Computed values

## elementary step H2O(ads) + Cl(ads) → HCl(ads) + OH(ads) on η2-CuAl(001) (Al/Cu termination, axes b < c < a)
optB88-vdW//rev-vdW-DF2 results
remark: the same calculation in rev-vdW-DF2 missed its lab check; a lower minimum lies just before the saddle
energy barrier measured from the isolated adsorbed reactants: 0.97 eV

## reaction AlH3(N(CH3)3)* → AlH3* + N(CH3)3* on Al/Ir-terminated IrAl(110) precovered with 3.9 Al per nm², surface cell area 1.02 nm²
optB88-vdW//rev-vdW-DF2 results
remark: the same calculation in rev-vdW-DF2 missed its lab check on clean surfaces' barriers; the surface itself rearranges; the barrier may be far too high, as the path may not begin at the reactant's lowest pose; only an estimate, as no saddle converged
E_a from the adsorbed reactant: 0.82 eV

## non-crystalline Ga-Zn oxide of metal composition Ga:Zn = 5:1, Ga atom (bonded to 4 O; 3.24 Å from the defect) at interstitial H (charge +1; as a hydroxyl; nearest metals Ga at 2.4 Å, Ga at 2.4 Å, Ga at 2.4 Å, Ga at 2.5 Å and Ga at 2.9 Å)
DFT (r2SCAN) results
remark: not checked against measurements; a learned potential made the glass; without the cell's charged background, about 0.2 eV higher per unit of positive charge; with the core hole its sign may differ
Ga 1s XPS binding energy shift (initial-state approximation) referenced to the mean of all Ga sites in the defect-free film: 0.19 eV
initial-state gallium 1s core-electron binding energy minus that of the same atom without the defect: 0.17 eV

## zero-bias junction of FE ZrO2(001) (Pca2_1) with Ti-terminated TiN(111) on both sides, 8 cation planes thick, rock-salt TiN strained to fit the film, abrupt single-domain model, polarization counted from cubic fluorite, with 1/2 F added for each outermost cation at its top interface, polarized toward the top interface
r²SCAN+rVV10 results
remark: not checked against measurements
out-of-plane electric field in the film (negative when opposite to the polarization): -0.2 MV/cm

## reactant complex of the gas-phase protolysis Pt(CH3)2(cod) + CH3CH2OH → Pt(CH3CH2O)(CH3)(cod) + CH4, singlet; cod: 1,5-cyclooctadiene
ωB97M-V//ωB97X-D3(BJ) results
remark: not checked against measurements
ΔH(298 K) relative to separated reactants: -28.6 kJ/mol

## interstitial O near the interface of monoclinic HfO2(001) on amorphous SiO2, 5.5 Å into the amorphous SiO2 from interface 1, bonded to 1 O at charge +2, bonded to 2 Si at charge -2
hybrid DFT (HSE06) results
remark: one site in one model; a metastable level; the defect moves or rebonds away from this site; its depth differs with its charge; this method missed its lab check; includes rebonding
ε_opt(+1→0) above the m-HfO2 VBM: 4.24 eV
ionic relaxation energy in charge state 0 after a vertical transition from charge state +1: 2.56 eV
mass-weighted displacement ΔQ between charge states +1 and 0: 17.1 amu^½ Å

## atomic F adsorbed on Si-terminated tetragonal WSi2(112) precovered with 4.8 Cl per nm², 1.24 nm² cell
RPBE//rev-vdW-DF2 results
remark: the same calculation in rev-vdW-DF2 missed its lab check on clean surfaces; the surface itself rearranges; the layer rearranges into a higher form than its reference, and a lower one may exist
adsorption energy E_ads (negative = bound): -4.17 eV
change in adsorption energy relative to the clean surface (positive = weaker binding): 1.09 eV

## Sn diffusion along the (11-21)[1-100] symmetric tilt grain boundary in hcp Ru
RPBE results
remark: the same calculation in r2SCAN missed its lab check
solute segregation energy from the preferred site in bulk ruthenium (negative for binding): -0.50 eV

## SiO2(101) (α-cristobalite) with 4.9 Si-H per nm², surface Si atom (bonded to 3 O, and to O of the adsorbate; 0.5 Å below the adsorbate-free surface's top heavy atom) beside reacted acetylacetone (enol) (turned into C5H9O2 (with H from the slab, on Si)), areal coverage of 0.61 per square nanometer
PBEsol ΔSCF on r²SCAN+rVV10 geometries results
remark: its lab check passed, but had no case like this; other products may be lower
Si 2p3/2 BE (vs. E_vac of the adsorbate-free surface, one-point calibration to experiment): 107.95 eV
Si 2p3/2 binding energy shift relative to the substrate peak: -0.19 eV

## chd adsorbed on Ir(111) precovered with 3.1 acac per nm², 1.61 nm² cell, acac: acetylacetonate, chd: 1,3-cyclohexadiene
r²SCAN+rVV10//rev-vdW-DF2 results
remark: the same calculation in rev-vdW-DF2 missed its lab check on clean surfaces; the layer has a lower arrangement that the search missed; the search may have missed a lower arrangement of the layer
adsorption energy E_ads (negative = bound): -0.49 eV

## SiHCl3 on the Si-terminated (10-12) surface of TaSi2 precovered with 15.7 F/nm², surface cell area 1.53 nm²
rev-vdW-DF2 results
remark: the surface itself rearranges; the layer rearranges into a lower form than its reference; the layer has a lower arrangement that the search missed; the search may have missed a lower arrangement of the layer; may include a further rebuilding of the surface
q_Bader(ads): 0.04 e
work-function difference between the surface with and without the adsorbate: -0.11 eV
maximum harmonic vibrational wavenumber of the adsorbate: 2235 1/cm

## zinc blende AlN with Ca on 6.25% of the cation sites and compensating vacancies on 2.08% of the N sites, stress-free, one quasi-random Al45Ca3N47 cell
DFT (PBEsol) results
remark: the same calculation in HSE06 missed its lab check
calculated band-gap energy (counting any defect levels): 0.6 eV

## Ti diffusion in bulk Al
DFT (r2SCAN) results
remark: this method missed its lab check
Ti_Al–V_Al pair migration barrier: 1.68 eV

## non-crystalline In-Zn oxide of metal composition In:Zn = 2:1, In atom (neighbours O at 2.04, 2.12, 2.14 and 2.36 Å; H at 1.81 Å; nearest metal In at 3.09 Å; 1.81 Å from the defect) at an O vacancy holding one H (charge +1; as H on metal; the missing O was bonded to 3 In; nearest metals In at 2.0 Å, In at 2.3 Å, In at 2.4 Å, In at 3.1 Å and In at 3.2 Å)
LAK ΔSCF on r²SCAN geometries results
remark: not checked against measurements; a learned potential made the glass; the structure isn't a minimum in HSE06; without the cell's charged background, about 0.2 eV higher per unit of positive charge
In 3d binding energy relative to the average for indium in the defect-free film: 0.52 eV

## the reaction Ti(N(CH3)2)2Cl2* → Ti(N(CH3)2)2Cl* + Cl* on Si/Ti-terminated C54-TiSi2(131) (axes a < b < c)
r²SCAN+rVV10//rev-vdW-DF2 results
remark: the same calculation in rev-vdW-DF2 missed its lab check; the saddle has no imaginary mode on a rigid slab; it probably has a faster way to split
E_a from the adsorbed reactant: 0.64 eV
E_a,app (from the gas-phase reactant): -2.91 eV

## hydrolysis of the Ge–O bond in the SiGe cluster model Ge(SiH3)3-OH by H2O in aqueous solution, +3 explicit H2O, pure H2O, associative, not the lowest path found
PBE0-D3(BJ)/SMD//B3LYP-D4 results
remark: this method missed its lab check
maximum Gibbs energy rise from the reactants or any minimum to a later transition state at 25 °C: 111.2 kJ/mol

## loss of one O atom from adsorbed MoOI3 to the surface, forming MoI3* and O*, on Si-terminated Mo5Si3(110)
harmonic transition-state theory on RPBE//rev-vdW-DF2 results
log10 of the rate constant of the forward reaction in s⁻¹ at 200 °C: 10.7
log10 of the rate constant of the forward reaction in s⁻¹ at 300 °C: 11.1
log10 of the rate constant of the forward reaction in s⁻¹ at 400 °C: 11.3
log₁₀(k_−1/s⁻¹), reverse step, per site with θ = 1 for each reacting adsorbate, T = 300 °C: 0.0

## rock salt MgO, Ti–vacancy defect pair (TiMg–VMg), charge 0, atom: O with 1 Ti at 1.89 Å and 4 Mg at 2.05 to 2.25 Å, 1.9 Å from the defect
HSE06 ΔSCF on r²SCAN geometries results
remark: such values missed their lab check
O 1s binding energy shift with respect to the pristine bulk: 0.39 eV

## GaAs (space group F-43m) doped with 3.4×10²⁰ cm⁻³ Ca occupying 1.56% of the Ga sublattice, periodic charge-neutral doping, pristine r2SCAN lattice constants, SOC not included
DFT (r2SCAN) results
remark: not checked against measurements
energy of the L valley above the CBM (undoped): 0.410 eV
doping-induced shift of the L valley relative to the conduction band edge: 0.000 eV

## non-crystalline In-Zn oxide of metal composition In:Zn = 1:2, O atom (neighbours Zn at 1.99 Å (which has 4 O), Zn at 2.01 Å (4 O), Zn at 2.01 Å (4 O), In at 2.08 Å (4 O); 2.63 Å from the defect) at an O vacancy (charge 0; the missing O was bonded to 2 In and 1 Zn; nearest metals In at 1.6 Å, Zn at 1.6 Å, In at 2.1 Å, Zn at 2.9 Å and Zn at 3.2 Å), broadened by 1 eV, energy scale aligned to the experimental peak of ZnO
r²SCAN with half a core hole results
remark: not checked against measurements; a learned potential made the glass
O K-edge peak absorption cross section (single peak): 1.37 Mb

## the reaction Hf(NH)F* + H* → Hf(NH)* + HF* on Hf/N-terminated HfN(100)
r²SCAN+rVV10//rev-vdW-DF2 results
remark: the same calculation in rev-vdW-DF2 missed its lab check; freeing the products takes more than this barrier; the path's real top is probably higher; a lower minimum lies just before the saddle; only an estimate, as no saddle converged; a reactant or product has no intact minimum
energy barrier measured from the isolated adsorbed reactants: 3.25 eV

## cubic BN (space group F-43m), Mg–Mg defect pair (MgB–MgB), charge 0, spin 1, about C2v symmetry, nucleus: N with 3 B at 1.50 to 1.51 Å and 1 Mg at 1.81 Å, 3.05 Å from the atom with the most spin, mean of 4 alike
DD-PBE0 on HSE06 geometries results
remark: probably depends on the cell's size
isotropic hyperfine parameter A_iso of ¹⁴N: 1.63 MHz
dipolar hyperfine coupling T of ¹⁴N (A∥ = A_iso + 2T): 2.24 MHz
¹⁴N nuclear quadrupole coupling constant: -2.54 MHz
Voronoi atomic spin population ρ: 0.080 electrons

## Al7BN8 (space group Cm), Pd on Al's site, an ordered alloy, on the 4b site with 4 N neighbours at a mean 1.90 Å, with the pure elements as reservoirs
hybrid DFT (HSE06) results
remark: a hybrid suits this metal reservoir poorly; not checked against measurements
energy of formation for net charge -2 with the electron chemical potential at the VBM: 11.87 eV
energy of formation for net charge -3 with the electron chemical potential at the VBM: 15.49 eV

## monoclinic HfO2 (space group P21/c), Zr on Hf's site next to interstitial Cu, charge 0, spin 1/2, about C1 symmetry, nucleus: Zr with 7 O at 2.10 to 2.32 Å and 1 Cu at 2.55 Å, part of the defect and with the most spin
r²SCAN on HSE06 geometries results
remark: hardly checked against measurements for such a metal; this charge is never the stable one; much of the isotropic part may be the PAW potential's error; the isotropic part is numerically unsure by about 3 MHz; the orbital term is left out, and may be large; the isotropic part lacks core polarization; in a test radical the isotropic part was over 25% off the all-electron value
isotropic component of the ⁹¹Zr hyperfine tensor: -5.24 MHz